Crystal, System, Theory, Remark, Result
wet-etch step in which aqueous F⁻ breaks the Sc-O bond of the Sc2O3 cluster model Sc(OH)F(H2O)-OSc(OH)2(H2O), "3 additional explicit water molecules, 1 M etchant, alternative to the lowest pathway found, incoming group binds to the metal first", LC-ωPBE-D3(BJ)/SMD//B3LYP-D4, "this method missed its lab check; the metal has fewer neighbors than in many solids, so may react far more easily than its film; the metal may hold too few waters; ωB97M-V's barriers on metals are below measured ones; forms with a further bridge, which can be much lower, were left out", Δ‡G at 25 °C (greatest increase from the reactants or any preceding local minimum) 49.7 kJ/mol
Ge-Si bond breaking by OH⁻(aq) in SiGe modeled as a GeH2(OH)-SiH3 cluster, "plus 3 explicit H2O, etchant conc. 1 M, proceeding associatively", ωB97M-V/SMD//B3LYP-D4, this method missed its lab check; ωB97M-V's barriers for Ge and SiGe are far above those from measured etch rates, "Δ‡G at 25 °C (greatest increase from the reactants or any preceding local minimum) 87.6 kJ/mol; log10 k (Eyring, per bond, k in s⁻¹, 25 °C, 1 M etchant) -2.6; log_10 of the second-order transition-state theory rate constant per bond in M⁻¹ s⁻¹ (25 °C, dilute limit) -2.6"
the aqueous cleavage of the Si-N bond of Si(OH)3-NHSiH3 (a cluster model of silicon nitride) by water (helped by H2SO4), "3 further explicit waters, etchant at 1 mol/L, its parts already together, associative path", ωB97M-V/C-PCM//B3LYP-D4, this method missed its lab check; ωB97M-V's Si-N barriers are far below those from measured etch rates, Δ‡G at 25 °C (greatest increase from the reactants or any preceding local minimum) 26.7 kJ/mol; log10 of the per-bond transition state theory rate in s⁻¹ at 25 °C with 1 M preformed etchant complex 8.1
"Hf-N scission by H3PO4 at an oxidized Hf nitride surface (aqueous, cluster model Hf(OH)3-NHHf(OH)3)", "3 additional explicit water molecules, 1 M etchant, alternative to the lowest pathway found, incoming group binds to the metal first", ωB97M-V/SMD//B3LYP-D4, "this method missed its lab check; rough, as a constrained structure stands in for a saddle; the metal has fewer neighbors than in many solids, so may react far more easily than its film; the metal may hold too few waters; ωB97M-V's barriers on metals are below measured ones; forms with a further bridge, which can be much lower, were left out", Δ‡G at 25 °C (greatest increase from the reactants or any preceding local minimum) 67.6 kJ/mol
aqueous cleavage of the Si-O bond of Si(OH)2-O in the ring Si(OH)2O(Si(OH)2O)2 (a cluster model of strained SiO2) by acid hydrolysis with H3O⁺, "plus 3 explicit H2O, etchant conc. 1 M, proceeding associatively", LC-ωPBE-D3(BJ)/SMD//B3LYP-D4, "this method missed its lab check; probably too high, as the hydronium must stay beside the bond", "Δ‡G at 25 °C (greatest increase from the reactants or any preceding local minimum) 94.5 kJ/mol; log10 k (Eyring, per bond, k in s⁻¹, 25 °C, 1 M etchant) -3.8"
"breaking of the In-O bond in a cluster model of In2O3, In(OH)2(H2O)-OIn(OH)2(H2O), on reaction with HBr in the aqueous phase", "with 3 extra waters treated explicitly, 1 mol L⁻¹ preassembled etchant, metal first coordinates the incoming group", r2SCAN-D4/SMD//B3LYP-D4, "this method missed its lab check; a structure keeps a stray imaginary mode; the metal has fewer neighbors than in many solids, so may react far more easily than its film; the metal may hold too few waters; ωB97M-V's barriers on metals are below measured ones; forms with a further bridge, which can be much lower, were left out", Δ‡G at 25 °C (greatest increase from the reactants or any preceding local minimum) 29.5 kJ/mol; log10 of the per-bond transition state theory rate in s⁻¹ at 25 °C with 1 M preformed etchant complex 7.6
"aq. H2O2 oxidation of In(OH)2(H2O)-AsH2 (In-As bond, InAs cluster model)", "microsolvated by 3 additional H2O, c(etchant) = 1 mol/L, oxidation in multiple steps", r2SCAN-D4/SMD//B3LYP-D4, "this method missed its lab check; B3LYP-D4 and ωB97M-V disagree, so the saddle may be misplaced; the metal has fewer neighbors than in many solids, so may react far more easily than its film; the metal may hold too few waters; ωB97M-V's barriers on metals are below measured ones", "Δ‡G at 25 °C (greatest increase from the reactants or any preceding local minimum) 73.9 kJ/mol; log10 k (Eyring, per bond, k in s⁻¹, 25 °C, 1 M etchant) -0.2"
attack by HF(aq) on the SiON model cluster Si(OSiH3)2(OH)-NHSiH3 with rupture of the Si–N bond, "microsolvated by 3 extra waters, 1 mol/L etchant, associative route, not the most favorable path found", PBE0-D3(BJ)/SMD//B3LYP-D4, this method missed its lab check; ωB97M-V's Si-N barriers are far below those from measured etch rates, Δ‡G at 25 °C (greatest increase from the reactants or any preceding local minimum) 61.2 kJ/mol